First-principles data

Calculations on a Ga atom (with a share of the trapped electrons; neighbours O at 1.87, 1.97 and 2.02 Å; nearest metal Ga at 2.54 Å; 1.38 Å from the defect) at an O vacancy holding one H (charge -1; as H on metal; the missing O was bonded to 2 Ga and 1 Zn; nearest metals Ga at 1.4 Å, Ga at 1.8 Å, Zn at 2.8 Å, Ga at 3.2 Å and Ga at 3.3 Å) in a-Ga-Zn-O (cation ratio Ga:Zn = 5:1) with r2SCAN meta-GGA (remark: not checked against measurements; a learned potential made the glass; metals trap two of the electrons; without the cell's charged background, about 0.2 eV higher per unit of positive charge; with the core hole its sign may differ) yield an initial-state Ga 1s binding-energy shift (relative to its element's mean in the defect-free film) of 0.26 eV and an initial-state Ga 1s binding-energy shift (relative to the same atom without the defect) of 0.13 eV.
With r2SCAN ΔSCF on HSE06 geometries, we obtain for an added F atom (bonded to 2 Hf at 2.13 to 2.19 Å with an angle of 102°; 0.9 Å into the amorphous HfO2 from the interface) at an O vacancy with added 2 F (charge 0; 0.3 Å into the amorphous HfO2 from the interface) in a stack of a-HfO₂ on a-InGa₃Zn₂O₈ (remark: atoms' shifts narrowly missed their lab check; one small model of the interface) a core-level F 1s binding energy (on a scale that puts the mean O 1s line of the amorphous HfO2 at 531 eV, calibrated to one measured line of each element) of 685.51 eV.
Calculations on the reaction Cu(P(CH3)3)(acac)* → Cu(acac)* + P(CH3)3* on Al-terminated θ-CuAl2(001) precovered with 15.9 Al per nm² (1.83 nm² cell, acac: acetylacetonate) with harmonic transition-state theory on RPBE//rev-vdW-DF2 (remark: an adsorbed state may be short-lived; may be too fast, as any rise to the separated fragments isn't counted) yield a log10 of the forward rate constant in s⁻¹ (200 °C) of 13.0, a log10 of the forward rate constant in s⁻¹ (300 °C) of 13.1 and a log10 of the forward rate constant in s⁻¹ (400 °C) of 13.1.
Calculations on S on O's site next to Zr on Si's site in α-quartz SiO2 (P3221) (charge -1, spin 1/2, about C1 symmetry, nucleus: Si with 4 O at 1.60 to 1.62 Å, 5.05 Å from the atom with the most spin) with PBEsol on HSE06 geometries (remark: the isotropic part lacks core polarization) yield an isotropic ²⁹Si hyperfine coupling a of -21.8 MHz and an axial ²⁹Si hyperfine coupling b (A∥ = a + 2b) of -0.57 MHz.
With LDA + Landauer transport, we obtain for ruthenium at a Σ7 (321)[1̄11] symmetrical tilt grain boundary in face-centered cubic copper (on Cu sites, solute coverage 1.05 atoms/nm²) (remark: the same calculation in r2SCAN missed its lab check on pure metals' clean boundaries; what a magnetic solute adds depends strongly on the functional; the functionals differ on the solute's moment; may not be converged; its magnetic state is unsure) a specific resistance of one spin channel alone (spin up) of 0.648 fΩ m² and a specific resistance of one spin channel alone (spin down) of 0.648 fΩ m².
With CCSD(T)//ωB97X-D3(BJ), we obtain for the gas-phase dissociative ionization e⁻ + LaPhCl2 → LaCl2⁺ + Ph + 2 e⁻ (remark: not checked against measurements) a thermochemical threshold energy at 0 K of 9.39 eV.
Calculations on the reaction O-H* + AlHMe2 → O-AlMe2* + H2 (first ligand exchange) on α-Al₂O₃(0001) hydroxylated to 15.3 bridging OH/nm² (1.37 nm² supercell) with r2SCAN+rVV10 (remark: other bonds change too) yield a H-H distance at the transition state (a bond that the reaction forms) of 1.06 Å, a Al-O distance at the transition state (a bond that the reaction forms) of 1.77 Å, a O-H distance at the transition state (a bond that the reaction breaks) of 1.18 Å, a Al-H distance at the transition state (a bond that the reaction breaks) of 1.77 Å and a lower bound on the transition state's imaginary frequency of 253 cm-1.
Calculations on the reaction Sn(OCH3)* + F* + CH3OH(g) → Sn(OCH3)2* + HF(g) at a top Sn atom (originally bonded to 6 F) on (001) SnF₄ (1.65 nm² surface cell) with ωB97M-V//r2SCAN+rVV10 (remark: not checked against measurements) yield a reaction energy of the ligand's uptake of 0.12 eV.
Calculations on ZnSe (space group F-43m) doped with 6.9×10²⁰ cm⁻³ P occupying 3.12% of the Se sublattice (regularly spaced neutral dopants, constrained to the pristine r2SCAN cell, no SO coupling) with LAK on r2SCAN geometries (remark: not checked against measurements) yield a calculated band gap of the undoped host of 2.323 eV.
Calculations on P_In-P_In in indium monophosphide (charge -1, spin 1/2, about C1 symmetry, nucleus: P with 2 P at 2.23 to 2.24 Å, part of the defect and with the most spin) with HSE06 hybrid DFT (remark: this charge is never the stable one) yield a net spin on the atom (in its Voronoi cell) of 0.400 electrons, a net s spin on the atom (in its PAW sphere) of 0.030 electrons, a net p spin on the atom (in its PAW sphere) of 0.214 electrons and a net d spin on the atom (in its PAW sphere) of 0.003 electrons.
With r2SCAN on r2SCAN+rVV10 geometries, we obtain for a free-standing (001) film of 4 cation layers cut from α-PbO2-type (Pbcn) GeO2 (indexed on a 4.3 × 5.3 × 4.8 Å cell, bare) (remark: not checked against measurements) a surface energy (mean of both faces) of 1.42 J/m² and an energy relative to the bulk rutile (P42/mnm) phase of 616.1 meV per cation.
With r2SCAN meta-GGA, we obtain for the point defect N_O in monoclinic zirconium(IV) oxide (P2₁/c) (3-coordinate O site, mean O–Zr bond length 2.09 Å, spin-only moments 1 μB (charge +4) and 0 μB (charge +3), charge +4 in a higher-lying local minimum) (remark: it has rearranged away from the named sites; one charge is never the lowest (negative U); the spin is unsure) a mass-weighted displacement ΔQ between the charge states (+4/+3) of 2.09 amu^½ Å and a largest displacement of an atom between the charge states (+4/+3) of 0.16 Å.
With DD-r2SCAN, we obtain for O on N's site next to a vacancy of N in beta-Si3N4 (P63/m) (on the N site with 3 Si neighbours at a mean 1.73 Å and the N site with 3 Si neighbours at a mean 1.74 Å, net spin 0 μB at charge -2 and 1 μB at charge -3) (remark: such values missed their lab check) a relaxation energy (charge -2, from the geometry of charge -3) of 1.05 eV, a Huang Rhys factor (charge -2, from the geometry of charge -3) of 22, an effective phonon energy (charge -2, along the -2/-3 configuration coordinate) of 42 meV, a relaxation energy (charge -3, from the geometry of charge -2) of 1.01 eV, a Huang Rhys factor (charge -3, from the geometry of charge -2) of 21 and an effective phonon energy (charge -3, along the -2/-3 configuration coordinate) of 42 meV.
With HSE06 (partly with r2SCAN force constants) + T-matrix and Boltzmann transport, we obtain for the point defect Cu_Sn in rutile tin(IV) oxide (q = -1, S = 2/2, without phonon–carrier scattering, n_def = 1×10²⁰ cm⁻³) (remark: the same calculation in r2SCAN missed its lab check on dopants that give free carriers; the defect's scattering is probably a little low; leaves out scattering by the defect's spin or reorientation) a mean phonon-defect scattering rate from the force-constant change alone (1.5 THz) of 0.29 ns⁻¹, a mean phonon-defect scattering rate from the force-constant change alone (2 THz) of 0.98 ns⁻¹, a mean phonon-defect scattering rate from the force-constant change alone (3 THz) of 10 ns⁻¹, a mean phonon-defect scattering rate from the force-constant change alone (4 THz) of 42 ns⁻¹, a mean phonon-defect scattering rate from the force-constant change alone (6 THz) of 38 ns⁻¹ and a mean phonon-defect scattering rate from the force-constant change alone (8 THz) of 58 ns⁻¹.
With r2SCAN+rVV10, we obtain for the ligand transfer F* + Al(C2H5)3 → C2H5* + AlF(C2H5)2, which hands C2H5 to a top Mg atom (originally bonded to 5 F) on (110) MgF₂ (1.58 nm² surface cell) a Bader charge of the reacting F atom at the transition state of -0.93 e, a Bader charge of the reacting Al atom at the transition state of 2.43 e and a Bader charge of the reacting C atom at the transition state of -0.58 e.
Calculations on the ligand transfer F* + AlCl3 → Cl* + AlFCl2, which hands Cl to a top Hf atom (originally bonded to 5 F and 1 O) on amorphous HfO₂ (6.7 F nm⁻²) (1.19 nm² surface cell) with rev-vdW-DF2//r2SCAN+rVV10 (remark: r2SCAN+rVV10 missed its lab check on barriers; a higher saddle may lie on the way; one patch of a glass that a learned potential made; the barrier may be largely the molecule's release from another site; the saddle may be that of another motion; the surface is metastable, as it has a lower form) yield an activation barrier (from the adsorbed state) of 0.41 eV, a transition-state energy (relative to the separated reactants) of -1.37 eV, a reverse barrier (from the adsorbed products) of 0.32 eV and an overall barrier (largest rise from any state to a later one, desorption included) of 1.79 eV.
Calculations on the point defect Auᵢ in rhombohedral lanthanum aluminium oxide with HSE06 hybrid DFT (remark: a lower state may be missing; a charge may not be stable; this method missed its lab check on levels) yield a zero phonon line (electron capture at charge +2) of 3.39 eV, a relaxation energy (electron capture at charge +2) of 1.48 eV, a mean phonon energy (electron capture at charge +2) of 71 meV, a lower bound on the Huang Rhys factor (electron capture at charge +2) of 20.7, a classical barrier to nonradiative capture (electron capture at charge +2) of 0.62 eV and an emission peak if radiative (electron capture at charge +2) of 1.91 eV.
Calculations on Al(N(CH₃)₂)2(C5H5) on the Al-terminated (100) facet of NiAl with r2SCAN+rVV10//rev-vdW-DF2 (remark: the same calculation in rev-vdW-DF2 missed its lab check; an adsorbate's ring lies on the surface, and has nearly left its metal) yield a formation energy (against Al(N(CH3)2)2Cp(g)) of -4.56 eV and a formation energy (against Al(s), CH4(g), NH3(g) and H2(g)) of 5.89 eV.
With B3LYP-D4/C-PCM with no outer waters, we obtain for [Mg(C₂H₃O₂)(OH)(H₂O)₄](aq) (octahedral, singlet, ligand bound by 1 carboxyl O; ligand, in any protonation state: acetate) a O-H bond length of the most positive H of 0.970 Å, a zero-point energy of 419.8 kJ/mol and a coordination number of Mg of 6.
Calculations on an O atom (bonded to 4 Hf at 2.08 to 2.42 Å; 2.1 Å from the defect's centre; 5.3 Å into the monoclinic HfO2 from the interface) at an O vacancy (charge +2; 5.9 Å into the monoclinic HfO2 from the interface) in a stack of layer of (001)-oriented m-HfO₂ with an amorphous SiO₂ underlayer with PBEsol ΔSCF on HSE06 geometries (remark: atoms' shifts narrowly missed their lab check; one small model of the interface) yield a core-level O 1s binding-energy shift (relative to the same atom without the defect) of 0.78 eV, an initial-state part of the O 1s shift (relative to the same atom without the defect) of 0.86 eV and a final-state (screening) part of the O 1s shift (relative to the same atom without the defect) of -0.08 eV.
With r2SCAN meta-GGA, we obtain for Si_Hf-v_O in hafnium zirconate (Pc) (polar orthorhombic phase, Hf and Zr in alternate (001) planes, charge -2, at a 3-fold site of O, C1 symmetry, atom: the defect's Si, with 2 O, 1 Zr and 1 Hf as neighbours) an on-site force constant (stiffest axis, with all other atoms held) of 22.4 eV/Å², an on-site force constant (middle axis, with all other atoms held) of 19.7 eV/Å² and an on-site force constant (softest axis, with all other atoms held) of 5.16 eV/Å².
With LC-ωPBE-D3(BJ)/SMD//B3LYP-D4, we obtain for the aqueous cleavage of the Si-N bond of Si(NH2)2(OH)-NH2 (a cluster model of silicon nitride) by water (helped by NH3) (3 further explicit waters, etchant at 1 mol/L, an alternative to the lowest path found, associative path) (remark: this method missed its lab check; ωB97M-V's Si-N barriers are far below those from measured etch rates) a Gibbs energy barrier at 25 °C (largest rise from the reactants or any minimum reached first) of 60.7 kJ/mol.
Calculations on the reaction O(surface) + 2 HCl(g) → 2 Cl(surface) + H2O(g) on tetragonal SrTiO₃(001) with a TiO₂ top layer, originally bare, after O-to-Cl substitution of 0.8 O per nm² at 2 Cl per replaced O (1.21 nm² surface cell) with RPA@PBEsol//r2SCAN+rVV10 (remark: not checked against measurements) yield a mean reaction energy (from zero up to this coverage) of -1.97 eV.
With ωB97M-V//ωB97X-D3(BJ), we obtain for the gas-phase dissociation TiCl3(hfac)⁺ → TiCl2(hfac)⁺ + Cl (hfac: hexafluoroacetylacetonato) (remark: not checked against measurements) a dissociation energy at 0 K of 0.84 eV.